At the r2SCAN+rVV10 shifted to the HSE06 gap level, HfNAt (Pmmn) shows a long-wavelength limit of the optical refractive index n_∞ of 2.52, an ε_inf of 6.36, an index of refraction at 589 nm of 2.70, a Δn (long-wavelength limit) of 0.336, a Δn(589 nm) of 0.430 and a threshold energy for direct absorption of 1 per micrometer of 2.51 eV. At the DFT (r2SCAN) level, lanthanum magnesium titanium oxide (La2MgTiO6) (#12) shows an elastic stiffness constant C44 of 78.5 GPa, an elastic stiffness constant C55 of 92.6 GPa, an elastic stiffness constant C66 of 64.8 GPa, an elastic stiffness constant C15 of -19.5 GPa, an elastic stiffness constant C25 of -4.1 GPa and an elastic stiffness constant C35 of -18.9 GPa. According to DFT (r2SCAN), TiV2Mn3 (P4/mmm) has an imaginary part of the interband dielectric function at 0.5 eV of 43, an imaginary part of the interband dielectric function at 0.75 eV of 43, an imaginary part of the interband dielectric function at 1 eV of 43, an imaginary part of the interband dielectric function at 1.25 eV of 26, an imaginary part of the interband dielectric function at 1.5 eV of 22 and an imaginary part of the interband dielectric function at 2 eV of 18. At the hybrid DFT (HSE06) level, LiAlC2N4 (#60) shows a computed minimum direct energy gap of 4.85 eV and a computed E_g^SOC of 4.83 eV. At the r2SCAN+rVV10 level, GeIrS3 (P21/m) shows a density of states at the Fermi level of 0.25 per eV per atom. At the DFT (r2SCAN) level, La5Ni6Al11 intermetallic (#65) shows a computed band gap of 0.00 eV. According to r2SCAN+rVV10, EuAtBr (#62) has an average net Bader charge per Eu atom of 1.50 e, an average net Bader charge per At atom of -0.70 e and an average net Bader charge per Br atom of -0.80 e. According to DFT (r2SCAN), HfNb2Mn intermetallic (#71) has a density of states at the Fermi level of 0.71 per eV per atom. At the r2SCAN+rVV10 level, (H3O)Cl·5H2O (#57) shows an energy separation between the two highest valence bands of 0.00 eV. According to r2SCAN+rVV10, K3La2ThS6 (C2/m) has a La 5d projected DOS at the Fermi level (states/eV per La atom) of 0.90, a La 4f projected DOS at the Fermi level (states/eV per La atom) of 0.097, a Th 6d projected DOS at the Fermi level (states/eV per Th atom) of 1.37, a Th 5f projected DOS at the Fermi level (states/eV per Th atom) of 0.35 and a S 3p projected DOS at the Fermi level (states/eV per S atom) of 0.074. At the r2SCAN+U level, NaMn2AsO6 (R3) shows a magnetic polarization J of 0.88 T. At the DFT (r2SCAN) level, hexagonal Y2O3 (#164) shows a basal-plane hole effective mass of 1.7 m0 and an effective mass of holes in the c direction of 0.78 m0.